Calculated properties

PBE+D3(BJ) predicts that Na2Li4CdCl8 (space group #139) (remark: doubtful: it includes the strain energy of another functional's geometry) has an energy of mixing from Na6CdCl8 and Li6CdCl8 in the Fm-3m structure of 26.39 meV/atom.